{"formula": "CdPbSi2O7", "sg": "C2", "xc": "r²SCAN", "hole effective mass (harmonic mean over directions) [m_0]": 1.616}
{"formula": "orthorhombic Ga2BP3", "sg": "Imm2", "case": "ε_biax = +3% in the (001) plane, all other strains zero", "xc": "PBEsol+D3(BJ)", "hole effective mass (harmonic mean over directions) [m_0]": 0.228}
{"formula": "Pb2ZrTiO6", "sg": "R3m", "case": "+0.5% biaxial strain in the (0001) plane", "xc": "LDA", "hole effective mass (harmonic mean over directions) [m_0]": 0.627}
{"formula": "orthorhombic CuPS2", "sg": "Pnma", "xc": "r²SCAN+rVV10", "hole effective mass (harmonic mean over directions) [m_0]": 1.058}
{"formula": "Sr2ZrPbO6", "sg": "Amm2", "xc": "PBEsol", "remark": "doubtful", "hole effective mass (harmonic mean over directions) [m_0]": 1.101}
{"formula": "BaPbZr2O6", "sg": "P4mm", "xc": "r²SCAN", "remark": "doubtful", "hole effective mass (harmonic mean over directions) [m_0]": 1.772}
{"formula": "rhombohedral LaBiAl2O6", "sg": "R32", "xc": "LDA", "hole effective mass (harmonic mean over directions) [m_0]": 1.832}
{"formula": "alpha-Si3N4", "sg": "P31c", "xc": "PBE", "remark": "doubtful", "hole effective mass (harmonic mean over directions) [m_0]": 1.425}
{"formula": "monoclinic SnSi3O8", "sg": "C2/m", "xc": "PBEsol", "hole effective mass (harmonic mean over directions) [m_0]": 1.311}
{"formula": "La2WO6", "sg": "I-42m", "xc": "PBE", "remark": "doubtful", "hole effective mass (harmonic mean over directions) [m_0]": 2.304}
{"formula": "monoclinic In3GaSe4", "sg": "Pm", "case": "-3.6% [100] uniaxial strain", "xc": "r²SCAN+D4", "hole effective mass (harmonic mean over directions) [m_0]": 0.236}
{"formula": "orthorhombic HfSn3O8", "sg": "C222", "case": "ε_biax = -2.25% in the (001) plane, all other strains zero", "xc": "r²SCAN", "remark": "doubtful", "hole effective mass (harmonic mean over directions) [m_0]": 2.379}
{"formula": "hexagonal K6ZnSe4", "sg": "P63mc", "xc": "r²SCAN", "hole effective mass (harmonic mean over directions) [m_0]": 1.168}
{"formula": "Bi3SbS3Te3", "case": "isolated sheet, biaxially strained in plane by +1%", "xc": "PBE+D3", "remark": "doubtful", "hole effective mass (harmonic mean over directions) [m_0]": 1.169}
{"formula": "rhombohedral KBiO2", "sg": "R-3m", "case": "pressurized to 7.5 GPa", "xc": "PBEsol", "remark": "doubtful", "hole effective mass (harmonic mean over directions) [m_0]": 2.037}
{"formula": "monoclinic In2GaAl2Sb5", "sg": "Cm", "case": "biaxially strained by -1.5% in the (001) plane", "xc": "r²SCAN", "hole effective mass (harmonic mean over directions) [m_0]": 0.123, "total energy per atom referenced to zero strain [meV per atom]": 4.107, "average of the two in-plane principal stresses (tension taken as positive) [GPa]": -1.400}
{"formula": "rhombohedral Y2Pd2SiTe", "sg": "R3m", "xc": "LAK", "hole effective mass (harmonic mean over directions) [m_0]": 0.209}
{"formula": "orthorhombic MgHf2O5", "sg": "Cmcm", "xc": "LAK", "remark": "doubtful", "hole effective mass (harmonic mean over directions) [m_0]": 1.089}
{"formula": "tetragonal BaPbHf2O6", "sg": "P4/mmm", "case": "pressurized to 5 GPa", "xc": "r²SCAN+rVV10", "remark": "doubtful", "hole effective mass (harmonic mean over directions) [m_0]": 1.561}
{"formula": "vacancy-ordered double perovskite Cs2PtCl6", "sg": "Fm-3m", "xc": "WC", "hole effective mass (harmonic mean over directions) [m_0]": 3.357}
{"formula": "trigonal InGa2Al3N6", "sg": "P3m1", "xc": "PBE", "hole effective mass (harmonic mean over directions) [m_0]": 0.735}
{"formula": "rhombohedral Sr2HgB2O6", "sg": "R-3m", "xc": "PBEsol", "remark": "doubtful", "hole effective mass (harmonic mean over directions) [m_0]": 1.262}
{"formula": "monoclinic GeTi2O6", "sg": "C2", "xc": "PBE", "remark": "doubtful", "hole effective mass (harmonic mean over directions) [m_0]": 2.445}
{"formula": "tetragonal Ag2YInSe4", "sg": "I-4", "xc": "LDA", "remark": "doubtful", "hole effective mass (harmonic mean over directions) [m_0]": 0.800}
{"formula": "trigonal Tl4V2O7", "sg": "P-3m1", "case": "-1% [1-100] uniaxial strain", "xc": "PBE", "hole effective mass (harmonic mean over directions) [m_0]": 0.706, "total energy per atom referenced to zero strain [meV per atom]": 0.099, "axial stress under uniaxial loading (tensile positive) [GPa]": -0.173}
{"formula": "MgCu2SiSe4", "sg": "Pmn21", "case": "-1.5% uniaxial strain along [100]", "xc": "PBEsol", "hole effective mass (harmonic mean over directions) [m_0]": 0.373, "total energy per atom referenced to zero strain [meV per atom]": 1.045, "axial stress under uniaxial loading (tensile positive) [GPa]": -0.992}
{"formula": "rhombohedral YScGa2N4", "sg": "R-3m", "xc": "PBE", "hole effective mass (harmonic mean over directions) [m_0]": 0.483}
{"formula": "orthorhombic tridymite (SiO2)", "sg": "C2221", "case": "uniaxial [010] strain of +3%, laterally clamped", "xc": "PBEsol", "remark": "doubtful", "hole effective mass (harmonic mean over directions) [m_0]": 3.485}
{"formula": "TiO2(B)", "sg": "C2/m", "case": "uniaxial [010] strain of +1.5%, laterally clamped", "observed": "unstrained TiO2 (anatase, I41/amd): hole mass 0.8 m_e (298 K)", "xc": "vdW-DF-cx", "remark": "doubtful", "hole effective mass (harmonic mean over directions) [m_0]": 4.000}
{"formula": "SnGe2Si3N8", "sg": "Pm", "case": "at 15 GPa", "xc": "optB88-vdW", "remark": "doubtful", "hole effective mass (harmonic mean over directions) [m_0]": 1.814}
{"formula": "monoclinic GeHf2N4", "sg": "P21/m", "xc": "LDA", "remark": "doubtful", "hole effective mass (harmonic mean over directions) [m_0]": 1.252}
{"formula": "trigonal GaAlN2", "sg": "P3m1", "case": "-1.5% [0001] uniaxial strain", "xc": "PBE", "hole effective mass (harmonic mean over directions) [m_0]": 0.787, "total energy per atom referenced to zero strain [meV per atom]": 2.660, "axial stress under uniaxial loading (tensile positive) [GPa]": -4.933}